DFT results

The reaction SiMe3(NMe2) → SiMe3* + NMe2* (dissociative adsorption) on uncovered TiN(100) surface (1.16 nm² cell) was studied in rev-vdW-DF2//r2SCAN+rVV10 (remark: r2SCAN+rVV10 missed its lab check on barriers; a lower path may exist; its electronic state is in doubt), where its activation energy with respect to the adsorbed reactant equals 1.24 eV and its overall reaction barrier, maximum energy rise from any state to a subsequent state equals 1.24 eV.
the complexation equilibrium [Co(H2O)6]²⁺ + HPO4²⁻ ⇌ [Co(HPO4)(H2O)5] + H2O in water (ligand, in any protonation state: phosphate) was studied in r2SCAN-D4/SMD//B3LYP-D4 with no outer waters (remark: the same calculation in ωB97M-V/SMD missed its lab check; the method's mean absolute error on like measurements is 8.8 log units; a structure keeps a stray imaginary mode), where its log10 of the complex formation constant at 25 °C equals 14.5.